Computed values

r²SCAN gives orthorhombic perovskite lanthanum gallium oxide (+1.5% biaxial strain parallel to (001)) a lowest zone-centre optic mode frequency (negative when imaginary) of 77.36 cm⁻¹, a direction-averaged optical dielectric constant of 4.630 and a long-wavelength refractive index n_∞ averaged over polarisation directions of 2.152. PBEsol predicts that K2TlAsF6 (R3) (remark: without LO-TO splitting) has a highest optical phonon frequency at Γ of 505 cm⁻¹. OFR2 gives Ti2VPt (P4/mmm) a N(E) within ~0.2 eV of E_F of 0.896 states/eV per atom and a ⟨v_F⟩ of 3.538 10⁵ m/s. PBEsol predicts that SrPb5Te6 (C2/m) (at 1.5 GPa) has a lowest zone-centre optic mode frequency (negative when imaginary) of 34.42 cm⁻¹. PBE0+SOC gives Cd3ZnSe4 (R3m) (lattice parameters set to Cd3ZnS4 values) a calculated VBM–CBM gap of 2.37 eV. PBEsol+DMFT gives MgNiO2 (P4/mmm) a highest long-lived on-site d-electron moment in the paramagnetic (PM) phase of 1.879 μ_B and a largest instantaneous d-shell magnetic moment of 1.909 μ_B. PBEsol gives HfTa2W3 (Cmm2) (lattice parameters set to TiTa2W3 values) an electron-phonon coupling parameter of 1.128 and an electron mean free path at 300 K of 4.721 nm. r²SCAN predicts that Cs2GeP2 (Ibam) (-3.6% biaxial strain in the (100) plane, other dimensions held) has a strain energy of 19.05 meV per atom and a mean in-plane stress σ_∥ (positive = tensile) of -2.646 GPa. HSE06 predicts that W2MnS4Se2 (P3m1) (remark: not the ground state) has a N(E) within ~0.2 eV of E_F of 0.124 states/eV per atom, a spin polarisation near the Fermi level of 99.97 % and a maximum local spin moment of 3.693 μ_B. r2SCAN+D3(BJ)-ATM gives PdCu2 (C2/m) (uniaxial [100] strain of -1.2%) a calculated VBM–CBM gap of 0.00 eV. LAK predicts that Ta2MoPt (Fm-3m) has a N(E) within ~0.2 eV of E_F of 0.933 states/eV per atom and a ⟨v_F⟩ of 3.854 10⁵ m/s. r2SCAN+rVV10 predicts that GaSb3Se3Te3 (Pm) has an E_f of -0.21 eV/atom. PET-OMat-S (machine-learned potential) gives Cr7Ge (Pm-3) a Hill shear modulus of 102.2 GPa, a Young's modulus E in the Hill approximation of 265.3 GPa, a c11 of 386.8 GPa, a c12 of 134.7 GPa, a c44 of 88.80 GPa and a polycrystalline Poisson's ratio ν (Hill average) of 0.298. PBEsol gives NiFe (Cmmm) (remark: without LO-TO splitting) a highest optical phonon frequency at Γ of 299 cm⁻¹. PBEsol predicts that Si5CGe4 (R3m) (uniaxial [0001] strain of -3%) has a N(E) within ~0.2 eV of E_F of 0.094 states/eV per atom, a strain energy of 10.47 meV per atom and a σ (uniaxial, tension positive) of -5.867 GPa. MACE-MPA-0 (machine-learned potential) gives HfRuIrAl (F-43m) (+2% strain along [111], no Poisson relaxation) a strain energy of 7.052 meV per atom and a σ (uniaxial, tension positive) of 7.074 GPa. Experiment gives CoAsS (cobaltite, Pca21) a band gap of 0.75 eV (298 K). rev-vdW-DF2 predicts that cobalt arsenide sulfide (CoAsS) (P2_13) has a calculated VBM–CBM gap of 0.90 eV. vdW-DF-cx gives SO2Cl2 (Fdd2) (at 4 GPa) (remark: without LO-TO splitting) a highest optical phonon frequency at Γ of 1331 cm⁻¹. vdW-DF-cx gives SrCaAg2 (Amm2) a N(E) within ~0.2 eV of E_F of 0.596 states/eV per atom and a ⟨v_F⟩ of 5.324 10⁵ m/s. SevenNet-0 (machine-learned potential) gives CsGeF3 (R3c) a lowest zone-centre optic mode frequency (negative when imaginary) of 43.27 cm⁻¹. PET-OMAD-S (machine-learned potential) predicts that Pt4SiGe3 (Cm) has a lowest zone-centre optic mode frequency (negative when imaginary) of 64.87 cm⁻¹. r2SCAN+D4 predicts that 9R perovskite barium metasilicate (remark: without LO-TO splitting) has a highest optical phonon frequency at Γ of 808 cm⁻¹. GFN1-xTB (tight binding) predicts that Al6As5Sb (C222) (at 2 GPa) has a volume per atom of 21.7 Å3/atom. r2SCAN+SOC gives Ge5SSe2Te2 (I4mm) an electron effective mass of 0.19 m_0.